Computed values

## K4Na2Al2AsP3 (Cm)
PBEsol results
remark: doubtful: it includes the strain energy of another functional's geometry
K<sub>2</sub>NaAlAs<sub>2</sub>–K<sub>2</sub>NaAlP<sub>2</sub> mixing energy (Ibam endmembers as reference): 1.062 meV/atom